DFT results

r2SCAN+rVV10 predicts that NaLiLa<sub>2</sub>S<sub>4</sub> (R-3m) has a crystallographic density D<sub>x</sub> of 3.77 g/cm^3, an energy above the convex hull of competing phases of 42 meV/atom and a cohesive energy per atom of 5.05 eV/atom. r2SCAN+U predicts that Ni<sub>5</sub>O<sub>6</sub> (P4/mmm) has a largest atomic magnetic moment of 1.73 Bohr magnetons, a spontaneous magnetization of 0.00 T, an abs((N_↑ − N_↓)/(N_↑ + N_↓)) at E<sub>F</sub> of 0.0 % and an energy gain of the FM state over the most stable alternative spin configuration of -47.8 meV per magnetic atom. r2SCAN+rVV10 gives MnOCl2 (Immm) a largest atomic magnetic moment of 2.16 Bohr magnetons, a spontaneous magnetization of 0.00 T and an energy gain of the FM state over the most stable alternative spin configuration of -235.4 meV per magnetic atom. r²SCAN gives Mg<sub>3</sub>CdS<sub>4</sub> (Pmn2<sub>1</sub>) a cell volume per atom of 23 Å³ per atom. r²SCAN gives LiRuB (Pbcm) a crystallographic density D<sub>x</sub> of 5.23 g/cm^3, an energy above the convex hull of competing phases of 27 meV/atom, a cohesive energy per atom of 4.96 eV/atom and a density of states at the Fermi level of 0.31 per eV per atom. r2SCAN+rVV10 gives Cs<sub>2</sub>HgCl<sub>2</sub> (P4/nmm) a cell volume per atom of 41 Å³ per atom. r²SCAN predicts that Na<sub>4</sub>Al<sub>3</sub>Si<sub>3</sub>O<sub>13</sub> (C2) has a crystallographic density D<sub>x</sub> of 2.33 g/cm^3, an energy above the convex hull of competing phases of 71 meV/atom and a cohesive energy per atom of 5.64 eV/atom. r2SCAN+rVV10 gives U<sub>3</sub>BN (Cmcm) a cell volume per atom of 17 Å³ per atom. r²SCAN predicts that copper(II) sulfate (CuSO<sub>4</sub>) (C2/c) has a net spin moment of 0.0 μB per atom. r2SCAN+rVV10 gives LiAu<sub>3</sub>S<sub>2</sub> (Ibam) a crystallographic density D<sub>x</sub> of 8.81 g/cm^3 and a cohesive energy per atom of 3.62 eV/atom. r²SCAN gives Ni2As (P4/nmm) a cell volume per atom of 12 Å³ per atom. r2SCAN+rVV10 gives ReNF4 (I4) a net spin moment of 0.0 μB per atom. r2SCAN+rVV10 gives SrFe<sub>2</sub>O<sub>4</sub>·H<sub>2</sub>O (Cm) a largest atomic magnetic moment of 3.57 Bohr magnetons, a spontaneous magnetization of 0.00 T and an energy gain of the FM state over the most stable alternative spin configuration of -371.6 meV per magnetic atom. GGA-PBE gives CeIrSi (P2<sub>1</sub>3) a largest atomic magnetic moment of 0.67 Bohr magnetons, a spontaneous magnetization of 0.13 T, an abs((N_↑ − N_↓)/(N_↑ + N_↓)) at E<sub>F</sub> of 84 % and an energy gain of the FM state over the most stable alternative spin configuration of 11 meV per magnetic atom. r²SCAN predicts that FeCoOsGe (F-43m) has a net spin moment of 1.2 μB per atom. PBEsol+DMFT at 600 K predicts that RuSnSr3O7 (#107) (double counting: following, kelvin: 600) has a smaller of the magnetic-ion shares of the valence and conduction band edge states in DMFT, taken as 0 when no gap exists or a wide band sets it of 0.0 %.